{"formula": "CsRbGa2As2O7", "sg": "Imm2", "xc": "HSE06", "calculated band-gap energy [eV]": 4.96}
{"formula": "IrCuGa3", "sg": "C2/m", "xc": "r²SCAN", "volume-normalised absorption cross-section of a small spherical particle in water over 400–700 nm [μm²/μm³]": 14, "volume-normalised absorption cross-section of a small spherical particle in water over 700–1350 nm [μm²/μm³]": 6.4}
{"formula": "TaNb2Mn", "sg": "P4/mmm", "xc": "r²SCAN", "volume [Å³/atom]": 16.8}
{"formula": "C6H12F6O8S4Sr", "sg": "C2/c", "xc": "r2SCAN+rVV10", "bulk elastic modulus [GPa]": 15}